Simulation summary

electron-impact ion-pair formation from gas-phase Te(SiH3)Cl producing TeCl⁻ and SiH3⁺ by CCSD(T)//ωB97X-D3(BJ) (remark: not checked against measurements) → thermochemical reaction threshold ΔE(0 K) 8.25 eV
CO2 on hydroxylated bixbyite Y2O3(111) with 3.1 bridging OH per nm², molecularly adsorbed at 0.52 per nm² by r2SCAN+rVV10 → Bader net charge on the adsorbed molecule or its fragments -0.31 e, vacuum energy level shift on adsorption 0.55 eV
amorphous InGaZnO4, O atom (bonded to 2 In and 2 Zn; 3.11 Å from the defect) at an O vacancy holding one H (charge -1; as H on metal; the missing O was bonded to 1 In and 2 Zn; nearest metals Zn at 1.9 Å, In at 2.2 Å, Zn at 2.4 Å, Ga at 3.0 Å and Zn at 3.5 Å) by HSE06 on r2SCAN geometries (remark: such values missed their lab check; a learned potential made the glass; metals trap two of the electrons, and in HSE06 such forms are almost never as stable as charge +1) → ¹⁷O NMR quadrupolar coupling parameter C_Q 3.58 MHz
hexagonal BaAg5 [P6/mmm, #191], single-crystalline, specularity parameter p = 0, average over crystal orientations by PBEsol + a Boltzmann size-effect model (remark: not checked against measurements; its bulk resistivity comes from a calculation that missed its lab check) → film resistivity ρ at t = 5 nm, T = 295 K 47.5 μΩ·cm, film resistivity ρ at t = 10 nm, T = 295 K 38.1 μΩ·cm, film resistivity ρ at t = 20 nm, T = 295 K 33.2 μΩ·cm, film resistivity ρ at t = 50 nm, T = 295 K 30.3 μΩ·cm
CaBe2Ge2-type LaPt2Ge2, r2SCAN-optimized geometry by PBEsol + Boltzmann transport with a constant mean free path (remark: the same calculation in r2SCAN missed its lab check; so anisotropic that a polycrystal's value can lie far from the mean) → n_H(295 K) from the magnitude of the mean Hall coefficient 20.2 ×10²² cm⁻³, Hall mobility per nm of mean free path at 295 K 0.233 cm² V⁻¹ s⁻¹
hexagonal Re2N [P63/mmc, #194], r2SCAN-optimized geometry by r2SCAN + Boltzmann transport with a constant relaxation time (remark: this method missed its lab check on Hall coefficients for a constant mean free path) → initial slope dρ_H/dB of the ordinary Hall resistivity for B ∥ a at 295 K (negative if electron-like) -1.24 ×10⁻¹⁰ m³/C, 295 K low-field ordinary Hall coefficient (B along c, electrons negative, holes positive) -2.20 ×10⁻¹⁰ m³/C, orientationally averaged weak-field ordinary Hall coefficient at 295 K -1.56 ×10⁻¹⁰ m³/C
Pbcn HfO2 (100) slab in vacuum (6 cation layers), orientation referred to a 4.9 Å × 5.7 Å × 5.2 Å cell, in-plane strain ε_xx = ε_yy = -1.5%, uncovered faces by HSE06 on r2SCAN+rVV10 geometries (remark: not checked against measurements; the k-mesh can miss a band edge) → average bulk-based EA of the two surfaces 2.08 eV
a Ga dangling bond (backed by three N) near the interface of HfO2 on GaN(0001), 0.7 Å into the GaN from interface 1, the Ga face, (0001), of GaN against HfO2, total charge 0, reaction: Ga• + H2 → Ga-H + H by HISS (remark: one path at one site in one model; the released atom ends up bonded, not free; not checked against measurements) → energy of the reaction-path starting point relative to the neutral dangling bond and H2 at infinite separation 0.27 eV, reaction energy for infinitely separated reactants and products 0.94 eV
Si2N2O glass, reaction Si-N + HBr → Si-Br + H-N of one molecule with one Si-N bond, at one 1.73 Å bond picked for a low transition state, with the attacked Si bonded to 1 O and 3 N, and the leaving N to 3 Si at angles of 93° and 156° to the bond, at the transition state by r2SCAN+rVV10 (remark: a learned potential made the glass; the highest of 2 saddles; the attacked bond doesn't fully break; a higher saddle may lie on the way) → separation between the Si under attack and the departing N 1.92 angstrom, r(Si_attacked–Br_molecule) 2.93 angstrom, distance between the Br of the molecule and the transferred H 1.90 angstrom, internuclear distance r from the migrating H to the leaving-group N 1.10 angstrom
tetragonal tungsten disilicide (WSi2) [I4/mmm, #139], γ-line for a rigid shift of 1/2[1-11] on the (110) plane, interplanar spacing 2.27 Å at the slip plane by RPBE on r2SCAN geometries (remark: not checked against measurements) → unstable stacking energy, atoms relaxed only perpendicular to the fault plane 2203 mJ/m²
monoclinic gallium oxide, H-Mg pair (H(i)–Mg(Ga)), charge +1, spin 1/2, on the Ga site with 6 O at a mean 2.00 Å, about C1 symmetry, nucleus: O with 2 Ga at 1.82 Å and 1 Mg at 1.97 Å, 2.83 Å from the atom with the most spin by DFT-HSE06 → spin-up minus spin-down p occupation in the atom's PAW sphere 0.028 electrons
clean Si(111)-2×2 with adatoms, band of the antisymmetric Si-H stretch of SiH3 bonded to Si (2 modes per cell) at the reacting site after the step SiH4(g) → SiH3* + H* (at an adatom and the nearest rest atom (bare Si and bare Si)), 1.5 nm² cell by r2SCAN+rVV10 (remark: the product may have lower forms) → average interatomic distance in the bonds that stretch 1.487 angstrom, Cartesian interatomic force constant along the bond 16.5 eV/Å²